the gas-phase reaction InMe2(SiMe3) → InMe2 + SiMe3 was studied in CCSD(T)//PBE0-D3(BJ) (remark: not checked against measurements), where its bond dissociation enthalpy, ΔH_298 equals 257.9 kJ mol⁻¹.

SiH3F* on Si-terminated CoSi2(111) was studied in r2SCAN+rVV10//rev-vdW-DF2 (remark: the same calculation in rev-vdW-DF2 missed its lab check), where its E_ads (negative if bound) equals -0.26 eV and its formation energy (gas-phase references: HF, SiH4, H2) equals -1.41 eV.

Within DFT (PBEsol), germanium-doped Hf0.5Zr0.5O2 in the polar Pca2_1 phase, Ge on 6.25% of cation sites (film constrained in plane to the (111) net of the polar phase, biaxially strained by +2%, own lowest-energy orientation, alloy modeled by one Hf15Zr15Ge2O64 SQS) (remark: not checked against measurements) is found to have an energy relative to the polar o-phase (Pca2_1) film of 0.0 meV per formula unit.

Within DD-r2SCAN, C_i in alpha-quartz silica (total magnetic moment 0 μB for q = 0 and 1 μB for q = -1) is found to have an ε(0/−) − Ev of 7.39 eV and an Ec − ε(0/−) of 3.19 eV.

hexagonal WSe2 (2H, P63/mmc) with 12.5% Nb occupancy of the W site (2.0×10²¹ Nb atoms/cm³) (layered bulk, periodic dopants (q = 0), undoped r2SCAN+rVV10 cell, w/o SOC) was studied in r2SCAN on r2SCAN+rVV10 geometries (remark: the same calculation in HSE06 missed its lab check), where its rigid-band c-axis hole optical mass of the dopant-free host at the same carrier concentration equals 1.45 m₀ and its conductivity effective mass perpendicular to c for the undoped host with rigid bands at the same hole concentration equals 0.760 m₀.

An O atom (bonded to 4 In; 2.74 Å from the defect) at interstitial H (charge -1; as a hydroxyl; nearest metals Zn at 2.5 Å, In at 2.5 Å, In at 2.5 Å, In at 2.7 Å and Zn at 2.9 Å) in amorphous In-Ga-Zn-O (In:Ga:Zn = 4:2:3) was studied in HSE06 on r2SCAN geometries (remark: such values missed their lab check; a learned potential made the glass; it may ionize in a larger cell; metals trap two of the electrons, and in HSE06 such forms are almost never as stable as charge +1), where its NQCC C_Q for ¹⁷O equals -2.43 MHz.

Within r2SCAN-D4//ωB97X-D3(BJ), gaseous SbCl2Br (name: bromodichloroantimony) (remark: not checked against measurements) is found to have a vertical IE of 10.11 eV, an adiabatic ionisation potential (AIP) of 9.93 eV, a vertical electron affinity of 0.58 eV, an electron affinity (adiabatic) of 1.99 eV and a vertical detachment energy (VDE) of the anion of 3.50 eV.

Within r2SCAN + T-matrix and Boltzmann transport, H_N in c-boron nitride (q = +1, S = 1/2, n_def = 1 × 10²⁰ cm⁻³, no scattering by free electrons or holes) (remark: this method missed its lab check on dopants that give free carriers; leaves out scattering by the defect's spin or reorientation) is found to have an average phonon-defect scattering rate at 3 THz due to the mass difference only of 0.023 ns⁻¹, an average phonon-defect scattering rate at 4 THz due to the mass difference only of 0.071 ns⁻¹, an average phonon-defect scattering rate at 6 THz due to the mass difference only of 0.34 ns⁻¹, an average phonon-defect scattering rate at 8 THz due to the mass difference only of 1.0 ns⁻¹, an average phonon-defect scattering rate at 12 THz due to the mass difference only of 4.6 ns⁻¹ and an average phonon-defect scattering rate at 16 THz due to the mass difference only of 16 ns⁻¹.

Within PBE0-D3(BJ), the gas-phase reaction Bi(NEt2)3 + NH3 → Bi(NH2)(NEt2)2 + HNEt2 (remark: not checked against measurements) is found to have an enthalpy change of the reaction at 298 K of 3.2 kJ mol⁻¹ and a molar reaction entropy Δ_rS_m at 298 K and 1 bar of 50 J/(mol K).

the transition state for diffusion of O into the Al-terminated θ-CuAl2(001) surface (the most weakly bound atom of an adsorbed layer of 5.5 O atoms/nm² (4 per cell), with the others left on the surface, between its most stable site up to 2.15 Å deep and that 2.15 to 4.3 Å deep) was studied in rev-vdW-DF2, where its height of O relative to the top atomic plane of the clean surface equals -2.52 Å, its minimum O–Al interatomic distance equals 1.84 Å, its r(O···O) to the closest other O in the layer equals 5.55 Å and its Bader net atomic charge Q(O) equals -1.79 e.

H_i–C_Si in zinc-blende Si0.5Ge0.5 (an ordered alloy, charge 0, spin 1/2, about C3v symmetry, nucleus: Ge with 4 Si at 2.39 to 2.40 Å, 3.65 Å from the atom with the most spin, mean of 3 alike) was studied in r2SCAN on HSE06 geometries (remark: the isotropic part lacks core polarization), where its isotropic hyperfine coupling A_iso of the ⁷³Ge nucleus equals -17.6 MHz and its anisotropic ⁷³Ge hyperfine coupling constant b (A∥ = a + 2b) equals -1.58 MHz.

an intermediate of the gas-phase reaction SiCl(CH3)3 + Si(NH2)4 → Si(CH3)3(NHSi(NH2)3) + HCl (singlet, whose only reacting bonds are the old H-N and the new Si-N; second reactant: a molecular model of an amino group; surface modeled: silicon nitride) was studied in ωB97X-D3(BJ), where its ΔS with respect to the free reactants at 298 K and 1 bar equals -160.7 J/(mol K) and its total Hirshfeld charge of the reactant 1 fragment equals -0.26 e.

Au/1H-MoS2 free-standing monolayer with two adjacent top-face S monovacancies (one Au atom) (adsorption geometry, approach from the underside) was studied in r2SCAN+rVV10 (remark: this method missed its lab check), where its height relative to the layer mid-plane (negative below) equals -3.71 Å.

silicon-doped ZrO2 in the polar Pca2_1 phase, Si on 3.12% of cation sites (no applied stress, one SQS realization with cell contents Zr31SiO64) was studied in DFT-LDA, where its εr^S (static, mean) equals 25.6, its static dielectric constant along the long a axis at fixed strain equals 21.4, its clamped static relative permittivity along b equals 28.1 and its static dielectric constant parallel to the polarization axis c at constant strain equals 27.4.

An O atom (neighbours Ga at 1.95 Å (which has 4 O), In at 2.15 Å (5 O), In at 2.20 Å (5 O), In at 2.31 Å (5 O)) in amorphous InGaZnO4 (a-InGaZnO4) (melt-quench model no. 1, without defects, 1 eV smearing, energy calibration from the experimental ZnO peak position) was studied in r2SCAN with half a core hole (remark: not checked against measurements; a learned potential made the glass), where its cross section at the 1st of 5 maxima in the O K-edge NEXAFS spectrum equals 1.07 Mb, its O K-edge XANES peak height (absolute cross section, 2nd of 5 peaks) equals 1.12 Mb, its O K-edge absorption cross section at the 3rd of 5 peaks equals 0.98 Mb, its O K-edge XAS peak cross-section (peak 4 of 5) equals 0.74 Mb and its O K-edge XAS peak cross-section (peak 5 of 5) equals 0.46 Mb.

Within r2SCAN+rVV10, one Kr atom in F-doped silicon oxide (SiOF) with 7 at.% F (amorphous Si36F8O68 model) (lowest-energy site in one cell, centered 3.07 Å from the nearest atom of the pristine glass, shortest contact Kr–F 3.13 Å) (remark: not checked against measurements; the glass is a bond-switching model) is found to have an E(host + dissolved gas) − E(host) − E(free gas) of -0.32 eV and a zero-point energy correction to the solution energy of 0.01 eV.